Computed values

When a surface Si atom (bonded to 3 Si, and to Cl of the adsorbate; 0.4 Å below the adsorbate-free surface's top heavy atom; one of 2 alike) beside intact adsorbed GaCl3 on pristine p(2×2)-reconstructed Si(100) with buckled dimers (surface coverage 0.85 nm⁻²) is calculated with r2SCAN ΔSCF on r2SCAN+rVV10 geometries (remark: its lab check passed, but had no case like this; partly dissociated, with a bond stretched by over 18%; at best metastable, as a reacted form is lower), the Si 2p3/2 XPS peak position on a binding-energy scale zeroed at the adsorbate-free surface's vacuum level and calibrated with one measured line is 104.94 eV, the EB(Si 2p3/2) − EB(substrate Si 2p3/2) is 0.69 eV, the initial-state term of ΔEB(Si 2p3/2) relative to the substrate line is 0.64 eV and the final-state contribution to the Si 2p3/2 core-level shift relative to the substrate peak is 0.05 eV.